Simulation summary

Crystal & System & Theory & Remark & a_iso(²⁷Al) [MHz] & Axial part b of the aluminum-27 hyperfine interaction (A∥ = A_iso + 2b) [MHz] \\
\hline
corundum (Al2O3) & C on the Al site next to Zn on the Al site, charge +1, spin 1/2, about C1 symmetry, nucleus: Al with 6 O at 1.86 to 1.96 Å, 1.91 Å from the atom with the most spin & DD-PBE0 on HSE06 geometries & the isotropic part lacks core polarization & -16.3 & 1.15 \\
AlN & C on the N site next to Mg on the Al site, charge 0, spin 1, about Cs symmetry, nucleus: Al with 3 N at 1.85 to 1.88 Å and 1 C at 2.01 Å, 2.01 Å from the atom with the most spin, mean of 2 alike & HSE06 & the ground state is unsure; the isotropic part lacks core polarization & -5.24 & 7.17 \\